DFT results

* HfBC in P6₃/mmc, No. 194: DFT-r2SCAN E_f -0.33 eV/atom
* PbIn₂BaO₆ in R3̄, No. 148: r2SCAN+rVV10 E_f -1.87 eV/atom
* GaAgAuPd in I4̄m2, No. 119: DFT-HSE06 E_f -0.30 eV/atom
* AuInGe in F-43m: DFT (LDA) E_f 0.07 eV/atom
* ZnRh₂Ru in P4/mmm, No. 123: rev-vdW-DF2 E_f -0.15 eV/atom
* Au₄Te₂SeS in Cm, No. 8: DFT-HSE06 (remark: doubtful: it relaxed to a cell whose proportions differ from the given one's by over 8%) E_f 0.07 eV/atom
* PtBa₃O₄ in I4/mmm, No. 139: WC (remark: doubtful: it includes the strain energy of another functional's geometry) E_f -2.10 eV/atom
* RbCs₃O₄ in C2, No. 5: DFT-r2SCAN E_f -1.13 eV/atom
* Hg₃PbMg₂Se₃Te₃ in Cm, No. 8: PET-MAD-S 1.6 (machine-learned potential) E_f -0.62 eV/atom
* AlInB₂Sb₃P in Pmm2, No. 25: r2SCAN+SOC E_f 0.19 eV/atom
* YScInGa in F-43m: MACE-MPA-0 (machine-learned potential) E_f -0.49 eV/atom
* Ag₄V₃ in P6/mmm, No. 191: DFT-HSE06 E_f 0.34 eV/atom
* ZnHg₃S₄ in I4̄2m, No. 121: DFT-PBEsol E_f -0.35 eV/atom
* Zn2GeO4 in Imma: N12 E_f -1.57 eV/atom
* Sb₂Te₅ in C2/m, No. 12: rev-vdW-DF2 E_f 0.03 eV/atom
* TiNb5N3 in Cm: DFT-PBEsol E_f -1.15 eV/atom